DFT results

Calculations on Rh(100) (Fm$\bar{3}$m) on top of Cu(100) (Fm$\bar{3}$m) with r2SCAN+rVV10 yield a work of separation of 3.95 J/m^2, a shortest interatomic distance across the interface of 2.38 angstrom and an interfacial contact potential of 0.62 eV. With r2SCAN+rVV10, we obtain for Mo$_{2}$C(110) covered by In(101) a work of separation of 2.73 J/m^2, a work of adhesion (capped at twice the metal surface energy) of 1.03 J/m^2, an angle of contact of 0 deg and a vertical distance across the interface of 1.78 angstrom. With r2SCAN+rVV10 with HSE06 band edges, we obtain for HfO$_{2}$(100) (P4$_{2}$/nmc) covered by SnSe(100) (Pnma) a valence band offset of SnSe with respect to HfO$_{2}$ of 2.99 eV and a conduction band offset of SnSe with respect to HfO$_{2}$ of -2.33 eV. With r2SCAN, we obtain for substitutional In on the Ge site at the GaAs/Ge(001) interface (at a coverage of 1.55 × 10¹⁴ atoms cm⁻²) a relative energy when substituting for Ge in the bulk-like region of Ge (main interface site = 0) of 0.69 eV, an E(Ge site, 7th Ge atomic layer) − E(main interface site) of 0.70 eV, an energy at the substitutional site in the third Ge atomic layer relative to the main interface site of 0.69 eV, a site energy when replacing a host atom in the second germanium atomic layer, with the main interface site taken as zero of 0.80 eV and a substitutional impurity energy in the first atomic plane of germanium, referenced to the principal interfacial site of 0.00 eV. Calculations on the La/Ge(001) interface with r2SCAN with HSE06 band edges yield an E$_{c}$ − E$_{F}$ at the interface of 0.22 eV and an E$_{F}$ − E$_{v}$ at the interface of 0.44 eV. Calculations on Zr$_{3}$Ge(100) (P4$_{2}$/n) on top of FeP$_{2}$(101) (Pnnm) with r2SCAN+rVV10 (remark: this method failed a lab check: work of separation) yield a work of separation of 4.18 J/m^2. Calculations on the ZrIr$_{2}$/N-terminated diamond(001) interface with r2SCAN yield a specific interfacial energy of 3.26 J/m^2. With r2SCAN+rVV10, we obtain for Cmcm Sr3Sn2O7(100) on I4/mcm SrS2(112) a work of separation of 0.76 J/m^2, a shortest interatomic distance across the interface of 2.46 angstrom and an interface dipole barrier of -1.50 eV. With r2SCAN+rVV10, we obtain for I4/mmm Sr3Ti2O7(001) on R-3 SbI3(01-12) a work of separation of 0.29 J/m^2, a shortest interatomic distance across the interface of 3.34 angstrom and an interface dipole barrier of -0.64 eV. Calculations on NiZn on InAs(001) with r2SCAN with HSE06 band edges (remark: this method failed its lab check) yield an E$_{c}$ − E$_{F}$ at the interface of -0.38 eV and an E$_{F}$ − E$_{v}$ at the interface of 0.63 eV. Calculations on the VPt/3C-SiC(110) interface with r2SCAN with HSE06 band edges (remark: this method failed its lab check) yield an E$_{c}$ − E$_{F}$ at the interface of 0.69 eV and an E$_{F}$ − E$_{v}$ at the interface of 1.54 eV. Calculations on Mo in place of Pt at the interface of PtSi(001) on Si(001) (0.84×10¹⁴ per cm²) with HSE06 (remark: an idealized interface; the same calculation in r2SCAN failed its lab check) yield a Schottky barrier height for electrons of 0.86 eV and a hole Schottky barrier height of 0.29 eV. Calculations on Mg5Ga2 on ZnO(000-1) with r2SCAN yield a specific interfacial energy of -5.14 J/m^2. Calculations on a MoNi/SiO$_{2}$ gate stack with r2SCAN with HSE06 band edges (remark: a learned potential made the glass; doubtful) yield an E$_{F}$ − E$_{v}$ at the interface of 5.003 eV. Calculations on ScTaO$_{4}$(010) (P2/c) covered by MgTi$_{2}$O$_{5}$(110) (Cmcm) with r2SCAN+rVV10 with HSE06 band edges yield a valence band offset of MgTi$_{2}$O$_{5}$ with respect to ScTaO$_{4}$ of 0.47 eV and a conduction band offset of MgTi$_{2}$O$_{5}$ with respect to ScTaO$_{4}$ of -0.87 eV. With r2SCAN with HSE06 band edges, we obtain for V3B2 on 4H-SiC(0001) (remark: this method failed its lab check) an E$_{c}$ − E$_{F}$ at the interface of 0.99 eV and an E$_{F}$ − E$_{v}$ at the interface of 2.15 eV.